Computed values

Formula, Space group, System, Functional, Result
Mn1 Ru1 Si1, "Cm, monoclinic", -, SevenNet-l3i5 (machine-learned potential), enthalpy of formation -0.40 eV atom⁻¹
C1 N4 Si2, "Aea2, orthorhombic", -4.5% biaxial strain parallel to (010), WC, average electron effective mass 0.79 m_e
Co1 Ni5, "C2/m, monoclinic", +1% biaxial strain parallel to (001), MEAM (force field), cell volume per atom 11.1 A^3/atom
InGaAl3P5, R3m, -, PBEsol0, "calculated direct gap E_g,dir 2.837 eV"